First-principles data

With r2SCAN+rVV10, we obtain for lithium chlorosulfonate (space group C2/m, no. 12) a vibrational free energy (50 K) of 83 meV/atom, a vibrational free energy (100 K) of 80 meV/atom, a vibrational free energy (200 K) of 67 meV/atom, a vibrational free energy (298 K) of 47 meV/atom, a vibrational free energy (600 K) of -46 meV/atom and a vibrational free energy (1000 K) of -222 meV/atom.
With r²SCAN, we obtain for Na$_2$Cd(SeO$_4$)$_2$·2H$_2$O (space group P2$_1$/c, no. 14) a vibrational free energy (50 K) of 118 meV/atom, a vibrational free energy (100 K) of 116 meV/atom, a vibrational free energy (200 K) of 105 meV/atom, a vibrational free energy (298 K) of 88 meV/atom, a vibrational free energy (600 K) of 4 meV/atom and a vibrational free energy (1000 K) of -156 meV/atom.
Calculations on Sr2PdPtO6 (space group R-3) with r²SCAN yield a vibrational free energy (50 K) of 54 meV/atom, a vibrational free energy (100 K) of 52 meV/atom, a vibrational free energy (200 K) of 39 meV/atom, a vibrational free energy (298 K) of 17 meV/atom, a vibrational free energy (600 K) of -87 meV/atom and a vibrational free energy (1000 K) of -283 meV/atom.
With r2SCAN+rVV10, we obtain for SnGeSe$_2$ (space group Pmc2$_1$, no. 26) a vibrational free energy (50 K) of 21 meV/atom, a vibrational free energy (100 K) of 14 meV/atom, a vibrational free energy (200 K) of -13 meV/atom, a vibrational free energy (298 K) of -52 meV/atom, a vibrational free energy (600 K) of -216 meV/atom and a vibrational free energy (1000 K) of -492 meV/atom.
Calculations on Zr2InN (space group P63/mmc) with r²SCAN yield a vibrational free energy (50 K) of 44 meV/atom, a vibrational free energy (100 K) of 41 meV/atom, a vibrational free energy (200 K) of 26 meV/atom, a vibrational free energy (298 K) of 2 meV/atom, a vibrational free energy (600 K) of -114 meV/atom and a vibrational free energy (1000 K) of -325 meV/atom.
With r²SCAN, we obtain for Li2CeP2 (space group P-3m1) a vibrational free energy (50 K) of 45 meV/atom, a vibrational free energy (100 K) of 43 meV/atom, a vibrational free energy (200 K) of 31 meV/atom, a vibrational free energy (298 K) of 10 meV/atom, a vibrational free energy (600 K) of -96 meV/atom and a vibrational free energy (1000 K) of -294 meV/atom.
Calculations on CsRb$_2$Au$_3$Sb$_2$ (space group R-3m, no. 166) with r2SCAN+rVV10 yield a vibrational free energy (50 K) of 11 meV/atom, a vibrational free energy (100 K) of -1 meV/atom, a vibrational free energy (200 K) of -41 meV/atom, a vibrational free energy (298 K) of -92 meV/atom, a vibrational free energy (600 K) of -295 meV/atom and a vibrational free energy (1000 K) of -624 meV/atom.
With r2SCAN+U, we obtain for KFe3(SO4)2(OH)6 (space group R-3m) a vibrational free energy (50 K) of 135 meV/atom, a vibrational free energy (100 K) of 134 meV/atom, a vibrational free energy (200 K) of 127 meV/atom, a vibrational free energy (298 K) of 114 meV/atom, a vibrational free energy (600 K) of 47 meV/atom and a vibrational free energy (1000 K) of -90 meV/atom.
Calculations on half-Heusler ZrRuTe with r²SCAN yield a vibrational free energy (50 K) of 31 meV/atom, a vibrational free energy (100 K) of 28 meV/atom, a vibrational free energy (200 K) of 10 meV/atom, a vibrational free energy (298 K) of -18 meV/atom, a vibrational free energy (600 K) of -148 meV/atom and a vibrational free energy (1000 K) of -380 meV/atom.
With r2SCAN+U, we obtain for lanthanum cobalt manganite (space group R-3, no. 148) a vibrational free energy (50 K) of 59 meV/atom, a vibrational free energy (100 K) of 57 meV/atom, a vibrational free energy (200 K) of 46 meV/atom, a vibrational free energy (298 K) of 28 meV/atom, a vibrational free energy (600 K) of -66 meV/atom and a vibrational free energy (1000 K) of -248 meV/atom.
With r²SCAN, we obtain for FeZrTe (space group F-43m, no. 216) a vibrational free energy (50 K) of 35 meV/atom, a vibrational free energy (100 K) of 32 meV/atom, a vibrational free energy (200 K) of 17 meV/atom, a vibrational free energy (298 K) of -9 meV/atom, a vibrational free energy (600 K) of -132 meV/atom and a vibrational free energy (1000 K) of -353 meV/atom.
Calculations on Cs$_2$PtTeO$_6$ (space group P-3m1, no. 164) with r²SCAN yield a vibrational free energy (50 K) of 59 meV/atom, a vibrational free energy (100 K) of 55 meV/atom, a vibrational free energy (200 K) of 38 meV/atom, a vibrational free energy (298 K) of 14 meV/atom, a vibrational free energy (600 K) of -97 meV/atom and a vibrational free energy (1000 K) of -299 meV/atom.
With r2SCAN+U, we obtain for CoAuO$_2$ (space group P6$_3$/mmc, no. 194) a vibrational free energy (50 K) of 71 meV/atom, a vibrational free energy (100 K) of 70 meV/atom, a vibrational free energy (200 K) of 61 meV/atom, a vibrational free energy (298 K) of 45 meV/atom, a vibrational free energy (600 K) of -38 meV/atom and a vibrational free energy (1000 K) of -204 meV/atom.
With r²SCAN, we obtain for BiInTeO$_6$ (space group P-31c, no. 163) a vibrational free energy (50 K) of 63 meV/atom, a vibrational free energy (100 K) of 61 meV/atom, a vibrational free energy (200 K) of 50 meV/atom, a vibrational free energy (298 K) of 32 meV/atom, a vibrational free energy (600 K) of -62 meV/atom and a vibrational free energy (1000 K) of -241 meV/atom.
With r²SCAN, we obtain for CuIn$_5$S$_8$ (space group C2, no. 5) a vibrational free energy (50 K) of 35 meV/atom, a vibrational free energy (100 K) of 30 meV/atom, a vibrational free energy (200 K) of 10 meV/atom, a vibrational free energy (298 K) of -19 meV/atom, a vibrational free energy (600 K) of -153 meV/atom and a vibrational free energy (1000 K) of -389 meV/atom.
Calculations on Co$_3$Al$_3$Si$_4$ (space group Im-3m, no. 229) with r²SCAN yield a vibrational free energy (50 K) of 50 meV/atom, a vibrational free energy (100 K) of 49 meV/atom, a vibrational free energy (200 K) of 40 meV/atom, a vibrational free energy (298 K) of 21 meV/atom, a vibrational free energy (600 K) of -75 meV/atom and a vibrational free energy (1000 K) of -260 meV/atom.